Computed values

| Formula | Space group | System | Method | Remark | Result |
|---|---|---|---|---|---|
| BaSrCdAs₂ | Cmc2₁ | -3% biaxial strain in (001), no Poisson relaxation | DFT (PBEsol) | - | calculated band gap Eg 0.63 eV |
| TiNi₂Al | P4/mmm | - | HSEsol+SOC | - | electronic DOS in a window of about ±0.2 eV centered on the Fermi energy 0.559 states/eV per atom; average vF 4.607 10⁵ m/s |
| ordered CdSe₀.₅Te₀.₅ | I4̄2d | external pressure of 1 GPa | SevenNet-0+D3(BJ) (machine-learned potential) | - | atomic volume 30.9 Å³/atom |
| Fe5In | P-3m1 | - | r2SCAN meta-GGA | without LO-TO splitting | ω_max(Γ) 303 1/cm |